Computed values

Calculations on Ga3BAs4 (P3m1) with r2SCAN yield an a of 3.846 Å and a c lattice constant of 12.80 Å.

Calculations on La$_2$PtPd$_5$ (Pbam) with PBEsol yield an a of 5.876 Å, a b-axis lattice constant of 11.75 Å and a c lattice constant of 4.156 Å.

Calculations on F substituting for O in AlNbO4 (F-43m) (1 in 16) with r2SCAN yield an a of 8.312 Å, an avg. dopant–NN distance (2 neighbors) of 1.915 Å and a relative variation of the volume per atom of 1.415 %.

With r2SCAN, we obtain for lead substituting for molybdenum (site 2 of 3) in Ti$_2$Mo$_5$ (R$\bar{3}$m) (1 out of 20) an a of 4.453 Å, a c lattice constant of 19.43 Å, an avg. dopant–NN distance (14 neighbors) of 2.977 Å and a relative variation of the volume per atom of 1.754 %.